Computed values

WC₃O₈ [#5]
functional: GGA-PBEsol
mean atomic volume: 9 Å3/atom